crystal  space group  system  theory  harmonic mean of the directional hole effective masses [mₑ]
monoclinic CSi2O6  C2, #5  -  DFT (r2SCAN)  2.774
hexagonal InGaSe2  P-6m2, #187  under biaxial strain of -0.8% in the (0001) plane  PBEsol+D3(BJ)  0.225